Simulation summary

With SG4, we obtain for monoclinic beryllium diphosphide (P2$_1$/c) a calculated maximum bandgap in the neighbourhood of the Fermi energy of 0.833 eV and a calculated HOMO-LUMO gap of 0.833 eV.
With HSE06 hybrid DFT, we obtain for a neutral Xe interstitial in rock-salt KBr (Fm-3m) (54-atom cell) a calculated maximum bandgap in the neighbourhood of the Fermi energy of 4.661 eV and a calculated HOMO-LUMO gap of 4.661 eV. In experiments on undoped KBr (Fm-3m), the band gap is 7.4 eV.
With r2SCAN+rVV10, we obtain for cubic Ga2 In6 O8 Pt1 (Fm-3m) a calculated maximum bandgap in the neighbourhood of the Fermi energy of 0.954 eV and a calculated HOMO-LUMO gap of 0.954 eV.
With mBJ, we obtain for trigonal Cd3 S1 Se5 Zn3 (P3m1) a calculated maximum bandgap in the neighbourhood of the Fermi energy of 2.019 eV and a calculated HOMO-LUMO gap of 2.019 eV.
With r2SCAN+rVV10, we obtain for a bismuth-for-cobalt substitution in wurtz-kesterite Li$_2$CoSnS$_4$ (sublattice concentration 1/4) a calculated maximum bandgap in the neighbourhood of the Fermi energy of 0.985 eV and a calculated HOMO-LUMO gap of 0.265 eV. Experiment gives undoped Li2CoSnS4 (monoclinic, Pc) a band gap of 2.42 eV.
Calculations on a neutral K interstitial in K2NaMnCl6 (I4/m) (30-atom cell) with r2SCAN+rVV10 yield a calculated maximum bandgap in the neighbourhood of the Fermi energy of 1.510 eV and a calculated HOMO-LUMO gap of 0.000 eV.
Calculations on a neutral vacant antimony site in monoclinic Ag1 Cs1 Rb1 Sb1 (P2$_1$/m) (32-atom supercell) with DD-r2SCANH yield a calculated maximum bandgap in the neighbourhood of the Fermi energy of 0.877 eV and a maximum spin magnetic moment on a single atom of 0.031 Bohr magnetons.
With HSE12, we obtain for triclinic F4 O1 V2 (P-1) a calculated maximum bandgap in the neighbourhood of the Fermi energy of 3.525 eV, a calculated HOMO-LUMO gap of 3.525 eV and a maximum spin magnetic moment on a single atom of 1.594 Bohr magnetons.
With HSE06 hybrid DFT, we obtain for a neutral vacant potassium site (8-fold site) in rhombohedral potassium hexachlorocadmate (R-3c) (44-atom supercell) (remark: doubtful: the k-mesh, or the interpolation on it, may be too coarse) a calculated maximum bandgap in the neighbourhood of the Fermi energy of 5.287 eV and a calculated HOMO-LUMO gap of 0.081 eV.
With HSE06 hybrid DFT, we obtain for a neutral vacant oxygen site (site 3 of 4) in monoclinic Al4 Ba1 O7 (C2/c) (48-atom supercell) a calculated maximum bandgap in the neighbourhood of the Fermi energy of 4.297 eV and a calculated HOMO-LUMO gap of 4.297 eV.
With HSE06+D3(BJ), we obtain for an aluminum-for-tin substitution (site 2 of 5) in orthorhombic O8 Sn7 Zn1 (Amm2) (sublattice concentration 1/14) a calculated maximum bandgap in the neighbourhood of the Fermi energy of 0.716 eV and a calculated HOMO-LUMO gap of 0.000 eV.
With PBE0-1/3, we obtain for an yttrium-for-lutetium substitution in orthorhombic Cu1 Lu1 Se3 Sr1 (Cmcm) (sublattice concentration 1/6) a calculated maximum bandgap in the neighbourhood of the Fermi energy of 3.194 eV and a calculated HOMO-LUMO gap of 3.194 eV.
Calculations on a neutral Zn vacancy (3-fold site) in MgZn2WO6 (R3) (40-atom cell) with r2SCAN0 yield a calculated maximum bandgap in the neighbourhood of the Fermi energy of 3.110 eV, a calculated HOMO-LUMO gap of 1.439 eV, a net spin magnetisation per cell of 2 Bohr magnetons and a maximum spin magnetic moment on a single atom of 0.490 Bohr magnetons.
With HISS, we obtain for a gallium-for-germanium substitution in natisite-type Na$_2$TiGeO$_5$ (sublattice concentration 1/4) a calculated maximum bandgap in the neighbourhood of the Fermi energy of 5.463 eV, a calculated HOMO-LUMO gap of 0.348 eV, a net spin magnetisation per cell of 1 Bohr magnetons and a maximum spin magnetic moment on a single atom of 0.202 Bohr magnetons.
Calculations on a zirconium-for-titanium substitution in rhombohedral magnesium hexafluorotitanate (R-3) (sublattice concentration 1/4) with DD-r2SCANH yield a calculated maximum bandgap in the neighbourhood of the Fermi energy of 10.67 eV and a calculated HOMO-LUMO gap of 10.67 eV.
With vdW-DF-C09, we obtain for CaGe2O5 (P-1) a calculated maximum bandgap in the neighbourhood of the Fermi energy of 2.633 eV and a calculated HOMO-LUMO gap of 2.633 eV.
With HSE06 hybrid DFT, we obtain for a chromium-for-manganese substitution in rhombohedral Mn1 O6 Sc2 Ti1 (R3) (sublattice concentration 1/4) (remark: doubtful: the run may have ended in a false, metastable or unconverged electronic or spin state) a calculated maximum bandgap in the neighbourhood of the Fermi energy of 2.541 eV and a calculated HOMO-LUMO gap of 0.000 eV.
Calculations on Ca2SeTe (P4/mmm) with RS-DDH yield a calculated maximum bandgap in the neighbourhood of the Fermi energy of 2.860 eV and a calculated HOMO-LUMO gap of 2.860 eV.
Calculations on monoclinic Cs1 Ga1 Se2 (C2) with r2SCAN+rVV10 yield a calculated maximum bandgap in the neighbourhood of the Fermi energy of 2.854 eV and a calculated HOMO-LUMO gap of 2.854 eV.
With r2SCAN meta-GGA, we obtain for tetragonal Al1 As2 Ga3 P2 (P-4m2) a calculated maximum bandgap in the neighbourhood of the Fermi energy of 1.640 eV and a calculated HOMO-LUMO gap of 1.640 eV.
Calculations on a cobalt-for-bismuth substitution in monoclinic Bi2 O10 Se3 (C2/c) (sublattice concentration 1/4) with r2SCAN+rVV10 (remark: doubtful) yield a calculated maximum bandgap in the neighbourhood of the Fermi energy of 1.232 eV.
Calculations on a neutral C interstitial in CsC (P31m) (36-atom cell) with HSE06 hybrid DFT yield a calculated maximum bandgap in the neighbourhood of the Fermi energy of 2.070 eV and a calculated HOMO-LUMO gap of 2.070 eV.
Calculations on a silicon-for-gallium substitution (site 3 of 8) in monoclinic As7 Ga8 Sb1 (Pm) (sublattice concentration 1/16) with HSE06 hybrid DFT yield a calculated maximum bandgap in the neighbourhood of the Fermi energy of 0.958 eV and a calculated HOMO-LUMO gap of 0.000 eV.
Calculations on berndtite (tin disulfide) (P-3m1) with HSE06+D3(BJ) yield a calculated maximum bandgap in the neighbourhood of the Fermi energy of 2.206 eV and a calculated HOMO-LUMO gap of 2.206 eV. Measurements on SnS2 (P-3m1) find a band gap of 2.1 eV (berndtite).